Calculated properties

At the PBE0-D3(BJ)/SMD//B3LYP-D4 with no outer waters level, the aqueous equilibrium [Hf(OH)4(H2O)2] + C3H7NO2 ⇌ [Hf(C3H6NO2)(OH)3(H2O)] + 2 H2O (ligand, in any protonation state: L-alaninate) (remark: not checked against measurements, and ωB97M-V/SMD's mean absolute error on binding constants is 8.1 log units) shows a base-10 logarithm of the equilibrium constant at 25 °C of 7.2. According to PBE0-D3(BJ)/SMD//B3LYP-D4 with no outer waters, the reaction of [CrO2(O2)(OH)]⁻ with H2O2 in water to give [CrO(O2)2(OH)]⁻ and H2O (ligand, in any protonation state: peroxide) (remark: not checked against measurements, and ωB97M-V/SMD's mean absolute error on binding constants is 8.1 log units) has a base-10 logarithm of the equilibrium constant at 25 °C of 2.5. At the LC-ωPBE-D3(BJ)/SMD//B3LYP-D4 with no outer waters level, the aqueous complexation of [Hf(OH)2(H2O)6]²⁺ by H2O2 yielding [Hf(HO2)(OH)(H2O)5]²⁺ + 2 H2O (ligand, in any protonation state: peroxide) (remark: not checked against measurements, and ωB97M-V/SMD's mean absolute error on binding constants is 8.1 log units) shows a base-10 logarithm of the equilibrium constant at 25 °C of 4.4. According to r2SCAN-D4/SMD//B3LYP-D4 with no outer waters, [VO2(H2O)4]⁺(aq) + C2H5NO2(aq) ⇌ [VO(C2H5NO2)(OH)2(H2O)2]⁺(aq) + H2O (ligand, in any protonation state: glycinate) (remark: not checked against measurements, and ωB97M-V/SMD's mean absolute error on binding constants is 8.1 log units) has a base-10 logarithm of the equilibrium constant at 25 °C of 7.1. According to LC-ωPBE-D3(BJ)/SMD//B3LYP-D4 with no outer waters, the reaction [WO4]²⁻ + C3H4O4 ⇌ [WO2(C3H2O4)(OH)2]²⁻ in aqueous solution (ligand, in any protonation state: malonate) (remark: not checked against measurements, and ωB97M-V/SMD's mean absolute error on binding constants is 8.1 log units) has a base-10 logarithm of the equilibrium constant at 25 °C of 9.0. At the PBE0-D3(BJ)/SMD//B3LYP-D4 with no outer waters level, the aqueous equilibrium [Zr(OH)2(H2O)6]²⁺ + C2H2O4 ⇌ [Zr(C2O4)(H2O)6]²⁺ + 2 H2O (ligand, in any protonation state: oxalate) (remark: not checked against measurements, and ωB97M-V/SMD's mean absolute error on binding constants is 8.1 log units) shows a base-10 logarithm of the equilibrium constant at 25 °C of 10.8. At the DLPNO-CCSD(T)/CBS//B3LYP-D4 plus ωB97M-V/SMD solvation with no outer waters level, the conversion of [WO2(C2H4O2)(OH)2(H2O)] to [WO2(C2H4O2)2(OH)2] in water with uptake of C2H4O2 and release of H2O (ligand, in any protonation state: acetate) (remark: not checked against measurements, and ωB97M-V/SMD's mean absolute error on binding constants is 8.1 log units) shows a base-10 logarithm of the equilibrium constant at 25 °C of -1.1. At the r2SCAN-D4/SMD//B3LYP-D4 with no outer waters and a literature proton hydration energy level, the aqueous equilibrium [SbCl(OH)2] + Cl⁻ + H⁺ ⇌ [SbCl2(OH)(H2O)] (remark: not checked against measurements, and ωB97M-V/SMD's mean absolute error on binding constants is 8.1 log units) shows a base-10 logarithm of the equilibrium constant at 25 °C of 7.8. At the ωB97M-V/SMD//B3LYP-D4 with 12 explicit outer waters level, the conversion of [MoO2(OH)2(H2O)] to [MoO2(C9H6NO)(OH)(H2O)] in water with uptake of C9H7NO and release of H2O (ligand, in any protonation state: 8-hydroxyquinolinate) (remark: not checked against measurements, and ωB97M-V/SMD's mean absolute error on binding constants is 1.8 log units) shows a base-10 logarithm of the equilibrium constant at 25 °C of 9.1 and a ΔG° of reaction at 25 °C of -51.7 kJ mol⁻¹. According to ωB97M-V/SMD//B3LYP-D4 with no outer waters, [TiO(H2O)5]²⁺ + C4H6O6 ⇌ [TiO(C4H6O6)(H2O)4]²⁺ + H2O in water (ligand, in any protonation state: L-tartrate) (remark: not checked against measurements, and ωB97M-V/SMD's mean absolute error on binding constants is 8.1 log units) has a base-10 logarithm of the equilibrium constant at 25 °C of -3.0 and a ΔG° of reaction at 25 °C of 17.0 kJ mol⁻¹. At the ωB97M-V/C-PCM//B3LYP-D4 with no outer waters and a literature proton hydration energy level, the addition of H⁺ and C2F3O2⁻ to [Zr(OH)4(H2O)2](aq) with loss of H2O to produce [Zr(C2F3O2)(OH)3(H2O)2](aq) (ligand, in any protonation state: trifluoroacetate) (remark: not checked against measurements, and ωB97M-V/SMD's mean absolute error on binding constants is 8.1 log units) shows a base-10 logarithm of the equilibrium constant at 25 °C of 6.1. According to DLPNO-CCSD(T)/CBS//B3LYP-D4 plus ωB97M-V/SMD solvation with no outer waters, the conversion of [Ti(OH)4(H2O)2] to [Ti(H3SiO4)(OH)3(H2O)2] in water with uptake of H4SiO4 and release of H2O (ligand, in any protonation state: silicate) (remark: not checked against measurements, and ωB97M-V/SMD's mean absolute error on binding constants is 8.1 log units) has a base-10 logarithm of the equilibrium constant at 25 °C of 4.0.